[r2SCAN meta-GGA] monoclinic HfO2, nearest-neighbor Lu_Hf–Y_Hf pair, charge 0, atom: Y with 7 O at 2.16 to 3.02 Å, part of the defect: Bader charge of Y (ground state) = 2.22 e
[HSE06 hybrid DFT] monoclinic ZrO2 (space group P21/c), Os on Zr's site, charge +2, spin 1, about C1 symmetry, nucleus: O with 1 Os at 2.01 Å and 3 Zr at 2.21 to 2.35 Å, 2.01 Å from the atom with the most spin: isotropic ¹⁷O hyperfine coupling a = -3.47 MHz, axial ¹⁷O hyperfine coupling b (A∥ = a + 2b) = -4.37 MHz, quadrupole coupling eQVzz/h of ¹⁷O = -5.90 MHz, field-gradient asymmetry η = 0.20, net spin on the atom (in its Voronoi cell) = 0.068 electrons, net s spin on the atom (in its PAW sphere) = 0.001 electrons
[ωB97X-D3(BJ)] the product complex of the gas-phase abstraction Al(CH3)3 + O → Al(CH2)(CH3)2 + OH, triplet: C-H distance (bond that the reaction breaks) = 3.27 Å, C-H Mayer bond order (bond that the reaction breaks) = 0.00, O-H distance (bond that the reaction forms) = 0.96 Å, O-H Mayer bond order (bond that the reaction forms) = 0.94
[rev-vdW-DF2] bond cleavage in SiIOCH3* to yield CH3O* and SiI* on the Si-terminated HfSi(210) slab (bulk cell with b < c < a): O-Si distance in the transition state (breaking bond) = 2.58 Å, magnitude of the transition state's imaginary frequency (rigid slab) = 152 cm-1, net Bader charge on the adsorbate in the transition state = -0.88 e, zero-point correction to the forward barrier = -0.04 eV
[r2SCAN+rVV10] H-terminated Si0.5Ge0.5(100)-(2×1) with one H per dimer atom, etch step (*Ge)2(*SiH)Ge• + CHF3(g) → (*Ge)2(*SiH)GeF + CHF2(g) (the dangling bond taking F from CHF3), 1.22 nm² cell (remark: one random arrangement of the alloy): length of the new Ge-F bond in the product = 1.77 Å
[r2SCAN meta-GGA] amorphous In-Ga-Zn oxide (In:Ga:Zn = 3:1:2), In atom (bonded to 5 O; 3.59 Å from the defect) at an O vacancy with one H 2.1 Å away (charge -1; as H on metal; the missing O was bonded to 3 In; the metals nearest to the vacant site are In at 1.8 Å, In at 2.1 Å, In at 2.5 Å, In at 3.7 Å and In at 3.7 Å) (remark: not checked against measurements; a learned potential made the glass; the structure isn't a minimum in HSE06; it may ionize in a larger cell; metals trap two of the electrons, and in HSE06 such forms are almost never as stable as charge +1; without the cell's charged background, about 0.2 eV higher per unit of positive charge; with the core hole its sign may differ): initial-state In 1s binding-energy shift (relative to its element's mean in the defect-free film) = -0.09 eV, initial-state In 1s binding-energy shift (relative to the same atom without the defect) = -0.08 eV
[harmonic transition-state theory on RPBE//rev-vdW-DF2] surface reaction CHNH2* → CNH2* + H* over θ-CuAl2(101) (Al/Cu termination): log10 of the forward rate constant in s⁻¹ (200 °C) = 3.7, log10 of the forward rate constant in s⁻¹ (300 °C) = 5.5, log10 of the forward rate constant in s⁻¹ (400 °C) = 6.8, log10 of the backward rate constant in s⁻¹ (300 °C, per site at unit coverages) = 10.4
[r2SCAN+rVV10] C(100)-(2×1):H diamond with one H per dimer C, etch step (*C)2(*CH)CH + HF(g) + HF(g) → (*C)2(*CH)CF + HF(g) + H2(g) (HF replacing H, with a second HF as the proton's relay), 1.01 nm² cell (remark: the saddle may be that of another motion): C-F distance at the transition state (a bond that the reaction forms) = 3.26 Å, F-H distance at the transition state (a bond that the reaction forms) = 1.18 Å, H-H distance at the transition state (a bond that the reaction forms) = 0.76 Å, F-H distance at the transition state (a bond that the reaction breaks, shorter of two) = 1.11 Å, F-H distance at the transition state (a bond that the reaction breaks, longer of two) = 1.98 Å, C-H distance at the transition state (a bond that the reaction breaks) = 2.70 Å
[vdW-DF2] SiHCl3 adsorbed on bare Al(111), coverage 0.91 per nm², reacted: split into SiHCl2 (on Al) and Cl (on Al), 1 Si-Cl bond opened (remark: the same calculation in r2SCAN+rVV10 missed its lab check; other products may be lower): reactive adsorption energy from the gas (negative if exothermic) = -1.07 eV
[r2SCAN on HSE06 geometries] periclase (MgO), nearest-neighbor Li_Mg–N_O pair, charge -1, spin 1/2, about C4v symmetry, nucleus: O with 1 Li at 2.04 Å and 5 Mg at 2.04 to 2.08 Å, 4.27 Å from the atom with the most spin: quadrupole coupling eQVzz/h of ¹⁷O = 0.60 MHz, net spin on the atom (in its Voronoi cell) = 0.001 electrons
[DFT-LDA] w-Zn0.67Mg0.33O:Ca with Ca at 4.17% of cation sites, stress-free, one quasi-random Zn30Mg16Ca2O48 cell, uniform polarization reversal through the layered hexagonal structure (remark: the same calculation in r2SCAN+rVV10 missed its lab check; real films switch at far lower fields): intrinsic coercive field from the path's steepest slope (forward) = 11.2 MV/cm, intrinsic coercive field from the path's steepest slope (backward) = 11.3 MV/cm
[r2SCAN+rVV10] antiparallel MgBr2/ZrSe2 heterobilayer with AbC AcB stacking (MgBr2 on top), sites lettered from the bottom, anions in capitals, strained to a common lattice (remark: not checked against measurements): interlayer spacing between the facing atomic planes = 3.232 Å, electrostatic potential step (vacuum above minus below) = 120.7 mV, interlayer shear mode of rigid layers = 15.1 cm-1, interlayer breathing mode of rigid layers = 30.9 cm-1, electron transfer from the lower layer to the upper = -2.81 ×10¹² cm⁻²
[rev-vdW-DF2] clean RuO2(110), ordered monolayer of the amine C12H27N (R-NH2 → RNH2*, R = dodecyl), 3.4 molecules per nm², 2 per cell (remark: not checked against measurements; r2SCAN+rVV10's magnetism here may be an artefact): work function of the uncoated surface = 5.68 eV
[DFT (PBEsol)] β-Si3N4(0001) with 6.0 NH2 and 6.0 NH per nm², band of the N-H stretch of hydrogen-bonded NH2 bonded to Hf and Si (the higher in wavenumber of 2 such; one mode per cell) at the reacting site after the step N-HfCl(NH2)2* + NH3 → N-Hf(NH2)3* + HCl (earlier: HfCl4 binds at N-H and loses Cl as HCl, then NH3 replaces the grafted group's Cl with NH2, releasing HCl (twice)), 1.5 nm² cell (remark: such values missed their lab check in r2SCAN+rVV10; the product may have lower forms): harmonic wavenumber = 3119 cm-1
[transition-state theory on rev-vdW-DF2 on r2SCAN+rVV10 geometries] one He atom on suspended single-layer 1H-MoS2 with one upper-face S replaced by O (remark: not checked against measurements; rough, by a factor of ten or more; no tunnelling): log10 of the rate of crossing the barrier through the sheet in s⁻¹ (per opening, from the gas at 1 bar, 25 °C) = -87.7, log10 of the rate of crossing the barrier through the sheet in s⁻¹ (per opening, from the gas at 1 bar, 400 °C) = -35.1
[r2SCAN meta-GGA] Ga on Hf's site near the interface of amorphous HfO2 on amorphous In3GaZn2O8, 1.2 Å into the amorphous HfO2 from interface 2, at a site bonded to 6 O (remark: one site in one model; shallow levels aren't counted): stable charge with the Fermi level at the VBM of amorphous In3GaZn2O8 = 1 e, stable charge with the Fermi level at the CBM of amorphous In3GaZn2O8 = -1 e
[r2SCAN meta-GGA] amorphous InGaO_x (In/Ga = 2/1), O atom (bonded to 3 In and 1 Ga at 2.12 to 2.34 Å), defect-free, quenched sample 3 (remark: such values missed their lab check; a learned potential made the glass): quadrupole coupling C_Q of ¹⁷O = -1.25 MHz, field-gradient asymmetry η = 0.57
[detailed balance with unit sticking on optB88-vdW//rev-vdW-DF2] CH2F2 on the (100) surface of rhodium (remark: the same calculation in rev-vdW-DF2 missed its lab check on binding energies): log10 of the desorption rate constant in s⁻¹ (200 °C) = 12.2, log10 of the desorption rate constant in s⁻¹ (300 °C) = 12.5, log10 of the desorption rate constant in s⁻¹ (400 °C) = 12.7
[transition-state theory with Eckart tunneling on PW6B95-D3(BJ)//ωB97X-D3(BJ)] gas-phase reaction Hf(CH3O)(MeCp)2(CH3) + cyclo[CH2SiH2CH2SiH2] → Hf(CH2SiH2CH2SiH2OCH3)(MeCp)2(CH3), second reactant: a molecular model of a carbosilane ring of two Si; surface modeled: a low-k organosilicate (remark: not checked against measurements; part of the path wasn't followed, so the barrier may be higher): log10 of the rate constant in cm³ molecule⁻¹ s⁻¹ (100 °C, high-pressure limit) = -26.6, log10 of the rate constant in cm³ molecule⁻¹ s⁻¹ (200 °C, high-pressure limit) = -24.7, log10 of the rate constant in cm³ molecule⁻¹ s⁻¹ (300 °C, high-pressure limit) = -23.4, log10 of the rate constant in cm³ molecule⁻¹ s⁻¹ (400 °C, high-pressure limit) = -22.5
[PBEsol (partly with r2SCAN force constants) + T-matrix] wurtzite GaN (space group P6_3mc, hexagonal), Ni_Ga defect, charge -1, 2 unpaired electrons (remark: not checked against measurements; the defect's scattering is probably a little low; a charged defect's resonance can depend on the cell's size; leaves out scattering by the defect's spin or reorientation; from a small supercell, whose images affect the defect strongly; sensitive to a small gap between the defect's levels): lowest resonant phonon-scattering frequency (sharp or broad, from the scattering phase shifts) = 3.3 THz
[HSE06 hybrid DFT] model 2 of the amorphous SiO2/amorphous InGaZnO4 heterostructure, added N atom (bonded to 2 O at 1.33 Å and 1 Ga at 2.23 Å; 3.4 Å into the amorphous InGaZnO4 from the interface) at N on O's site with added H (charge +5; spin moment 1 μB; 0.9 Å into the amorphous InGaZnO4 from the interface) in a stack (remark: one small model of the interface; includes a wider rearrangement of the stack; an unsure alignment; atoms move off their sites): intrinsic-atomic-orbital (IAO) charge of N (ground state) = 0.14 e
[rev-vdW-DF2] Ir(EtCp)(CO)2 adsorbed on Ir(111) precovered with 1.9 (EtCp) per nm², 1.61 nm² cell (remark: an adsorbate's ring lies on the surface, and has nearly left its metal): net Bader charge on the adsorbate = -0.57 e, work function change on adsorption = 0.28 eV, highest harmonic wavenumber of the adsorbate = 3054 cm-1
[HSE06 ΔSCF on r2SCAN geometries] amorphous InZnO_x (In/Zn = 1/2), O atom (neighbours Zn at 1.97 Å (which has 4 O), Zn at 2.06 Å (5 O), In at 2.17 Å (6 O), Zn at 2.41 Å (4 O); 2.59 Å from the defect) at an O vacancy with one H 2.6 Å away (charge -1; as H on metal; the missing O was bonded to 2 In and 1 Zn; the metals nearest to the vacant site are Zn at 1.7 Å, In at 1.7 Å, In at 1.9 Å, In at 3.2 Å and Zn at 3.7 Å) (remark: not checked against measurements; a learned potential made the glass; metals trap two of the electrons, and in HSE06 such forms are almost never as stable as charge +1; without the cell's charged background, about 0.2 eV higher per unit of positive charge): core-level O 1s binding-energy shift (relative to its element's mean in the defect-free film) = -0.73 eV
[r2SCAN-D4/SMD//B3LYP-D4 with no outer waters and a literature proton hydration energy] [CuF(H2O)5]²⁺/[CuF(H2O)5]⁺ couple in aqueous solution (remark: the same calculation in ωB97M-V/SMD missed its lab check; the method's mean absolute error on like measurements is 0.26 V): standard reduction potential vs SHE = 2.28 V
[r2SCAN+rVV10] ZrCp(NMe2)3 adsorbed on bare θ-TaN(0001), ending in Ta, coverage 1.12 per nm², intact (remark: partly dissociated, with a bond stretched by over 18%; the surface is metastable, as it has a lower form; at best metastable, as a reacted form is lower in r2SCAN+rVV10): shortest bond from adsorbate C to surface Ta = 2.09 Å, shortest bond from adsorbate N to surface Ta = 2.36 Å, shortest bond from adsorbate H to surface Ta = 2.26 Å, largest change in Zr-C bond length on adsorption = 2.244 Å, largest change in C-C bond length on adsorption = 0.163 Å, largest change in Zr-N bond length on adsorption = 0.103 Å
[r2SCAN+rVV10 with HSE06 band edges] MgZnSe2 (space group P-4m2, tetragonal), Ti_i defect, an ordered alloy (remark: a lower state may be missing; less sure for a partly filled d or f shell; the host's gap may be too narrow): transition level above valence band (+2/+1) = 1.70 eV, transition level below conduction band (+2/+1) = 1.24 eV
[r2SCAN meta-GGA] amorphous In-Ga oxide (In:Ga = 3:1), O atom (bonded to 3 In; 3.77 Å from the defect) at an O vacancy holding one H (charge -1; as H on metal; the missing O was bonded to 3 In and 1 Ga; nearest metals In at 2.1 Å, In at 2.2 Å, Ga at 2.5 Å, In at 2.7 Å and In at 3.6 Å) (remark: not checked against measurements; a learned potential made the glass; it may ionize in a larger cell; metals trap two of the electrons, and in HSE06 such forms are almost never as stable as charge +1; without the cell's charged background, about 0.2 eV higher per unit of positive charge; with the core hole its sign may differ): initial-state O 1s binding-energy shift (relative to its element's mean in the defect-free film) = -0.11 eV, initial-state O 1s binding-energy shift (relative to the same atom without the defect) = -0.01 eV
[r2SCAN meta-GGA] a-InGaZnO (In:Ga:Zn = 1:4:1), O atom (bonded to 3 Ga at 1.86 to 1.95 Å), defect-free, quenched sample 8 (remark: such values missed their lab check; a learned potential made the glass): quadrupole coupling C_Q of ¹⁷O = 6.08 MHz, field-gradient asymmetry η = 0.16
[r2SCAN meta-GGA] amorphous phase of InGaZnO4 (3 K/ps quench), O atom (bonded to 1 In, 1 Ga and 2 Zn; 2.64 Å from the defect) at an O vacancy with one H 3.6 Å away (charge -1; as H on metal; the missing O was bonded to 2 In and 1 Zn; the metals nearest to the vacant site are Zn at 1.4 Å, Ga at 1.5 Å, In at 2.4 Å, Zn at 2.9 Å and Zn at 3.5 Å) (remark: not checked against measurements; a learned potential made the glass; metals trap two of the electrons, and in HSE06 such forms are almost never as stable as charge +1; without the cell's charged background, about 0.2 eV higher per unit of positive charge; with the core hole its sign may differ): initial-state O 1s binding-energy shift (relative to its element's mean in the defect-free film) = 0.26 eV, initial-state O 1s binding-energy shift (relative to the same atom without the defect) = 0.08 eV
[optB88-vdW//rev-vdW-DF2] the reaction SiI3N(C(CH3)(NCH3))(CH3)* → SiI2N(C(CH3)(NCH3))(CH3)* + I* on Co/Si-terminated CoSi2(110) (remark: the same calculation in rev-vdW-DF2 missed its lab check; a lower, chelated state may have been missed; the saddle has no imaginary mode on a rigid slab; DFT didn't follow the whole path): activation barrier from the adsorbed reactant = 0.04 eV
[optB88-vdW//rev-vdW-DF2] reaction SiH3Cl* → SiH3* + Cl* on Si-terminated C54-TiSi2(111) precovered with 3.9 (Cp) per nm², 1.82 nm² cell (remark: the same calculation in rev-vdW-DF2 missed its lab check on clean surfaces' barriers; the layer has a lower arrangement that the search missed; the surface itself rearranges; DFT didn't follow the whole path): activation barrier from the adsorbed reactant = 1.12 eV, energy of the transition state relative to the gas-phase reactant = 0.61 eV
[r2SCAN meta-GGA] a-InGaZnO (In:Ga:Zn = 4:2:3), O vacancy holding one H (charge 0; with one electron trapped on metals) (remark: not checked against measurements; a learned potential made the glass; such forms are almost never the stable ones; most sites may ionize in a larger cell; some sites have a separate and much higher structure than the next lower charge's): standard deviation of the whole ESR pattern from In, Ga and H hyperfine splittings (mean over 12 sites) = 298.1 mT, standard deviation of the whole ESR pattern from In, Ga and H hyperfine splittings (lowest of 12 sites) = 42.1 mT, standard deviation of the whole ESR pattern from In, Ga and H hyperfine splittings (highest of 12 sites) = 680.9 mT, scatter (1σ) of the standard deviation of the whole ESR pattern from In, Ga and H hyperfine splittings (over 12 sites) = 200.0 mT